First-principles data

Task: estimate the MGGAC result for AsS2 (space group C2/m).
Answer: computed energy gap 1.62 eV

Task: estimate the PBEsol+DMFT result for V3Ba2O9 (space group P2_1) (+1% (001) biaxial strain).
Answer: largest persistent d-electron local moment in the paramagnet 0.993 Bohr magnetons and maximum short-time (τ = 0) d-shell moment 1.577 Bohr magnetons

Task: estimate the PBEsol result for K2TeBr3Cl3 (space group Cm).
Answer: E_form -1.24 eV/atom

Task: estimate the r2SCAN result for VTl2F6 (space group Fm-3m).
Answer: spin polarization near EF 100 %

Task: estimate the r2SCAN result for Bi3AuCo (space group P2_1/m) (+1% (001) biaxial strain) (remark: without LO-TO splitting).
Answer: highest optical phonon frequency at Γ 226 1/cm

Task: estimate the CHGNet 0.3.0 (machine-learned potential) result for TiFe2Co2Au (space group Imm2) (+2% biaxial strain in the (001) plane, other dimensions held).
Answer: lowest optical phonon frequency at Γ (imaginary shown as negative) -65.68 1/cm

Task: estimate the HSE12 result for Rh3Nb (space group Pm-3m) (-3% (110) biaxial strain).
Answer: lowest optical phonon frequency at Γ (imaginary shown as negative) 140.7 1/cm

Task: estimate the PBEsol result for Ti2Si3C5 (space group Imm2).
Answer: me* 0.49 m₀

Q: What does PBEsol give for BGa3P3Sb (space group P3m1)?
A: The bulk modulus B0 is 80 GPa.

Q: What does PBEsol give for Au5Sc (space group F-43m)?
A: The bulk modulus B0 is 150 GPa.

Task: estimate the r2SCAN result for Zn2Co3Hf (space group P4/mmm).
Answer: total magnetic moment per atom 0.53 μB/atom

Q: What does r2SCAN+rVV10 give for RhCuLaGe2 (space group I-4m2)?
A: The density of states N(E) averaged over approximately EF ± 0.2 eV is 0.658 states/eV per atom.

Task: estimate the PET-MAD-S 1.6+D3(BJ) (machine-learned potential) result for PtNa2Br6 (space group R-3).
Answer: elastic stiffness constant C44 10.60 GPa, highest Gamma-point phonon wavenumber of the calculated cell 224.3 1/cm and Poisson's ratio (Hill) 0.280

Q: What does PBEsol give for AgPdO2 (space group Pmmm) (+2% equibiaxial strain in (001), other strain components zero)?
A: The lowest optical phonon frequency at Γ (imaginary shown as negative) is 116.1 1/cm.

Task: estimate the PBEsol result for AuKCsP (space group P2_1/m) (remark: doubtful).
Answer: reciprocal of the direction-averaged inverse hole effective mass 1.371 m₀

Task: estimate the SevenNet-0 (machine-learned potential) result for LiCsSO4 (space group F-43m).
Answer: G_VRH 15.18 GPa, polycrystalline Young's modulus (Hill) 40.04 GPa, elastic stiffness constant C11 50.49 GPa, elastic stiffness constant C12 30.16 GPa, elastic stiffness constant C44 19.85 GPa and Poisson's ratio (Hill) 0.319